Task: estimate the DFT (r2SCAN) result for GeAs [No. 176].
Answer: compression modulus 15 GPa

Q: What does DFT (r2SCAN) give for Hf2Zr5B4N4 [No. 160] (NM calculation)?
A: The volume per atom is 12.0 Å³/atom.